DFT results

Within RPBE at r2SCAN's lattice, a nearest-neighbor Zn_Ga–H_i pair in zinc-blende gallium(III) antimonide (C3v-symmetric defect, net charge 0) is found to have a H-Sb bond distance at the defect in the 64-site cell with one k-point of 1.760 angstrom.